Computed values

PBEsol with a finer k-mesh on r²SCAN+rVV10 geometries predicts that a shorted capacitor of wurtzite Al0.67Sc0.33N (0001) between Ti-ended TiN(111) electrodes (8 cation planes thick, ordered alloy with zigzag chains of the rarer cation, rock-salt TiN strained to fit the film, abrupt single-domain model, with W in place of the metal of the electrode's first plane at its top interface, polarized toward the top interface) (remark: the same calculation in HSE06 missed its lab check; the electrode is strained by up to 5.6%; an electrode reconstructed) has an electron barrier (interface that the polarization points away from) of 0.51 eV, an electron barrier (interface that the polarization points toward) of 1.18 eV, a hole barrier (interface that the polarization points away from) of 2.36 eV and a hole barrier (interface that the polarization points toward) of 1.69 eV.